Simulation summary

compound, space group, system, method, remark, density of electronic states g(E) within roughly 0.2 eV on either side of the Fermi level [states/eV per atom], spin polarisation of the electronic states near the Fermi level [%]
trigonal EuZn₂CSe, "P3m1, trigonal", -3% biaxial strain in the (0001) plane, DFT (PBE), doubtful, 0.347, 96.79